DFT results

| Formula | System | Functional | Remark | Harmonic vibrational frequency [cm⁻¹] |
|---|---|---|---|---|
| wurtzite gallium(III) nitride | Be(Ga)–Si(Ga), charge 0, Cs symmetry, local vibrational mode: the 3rd highest of 9, mainly a stretch of N-Si | HSE06 at r²SCAN's lattice | may lie within the host's longitudinal optical band | 774 |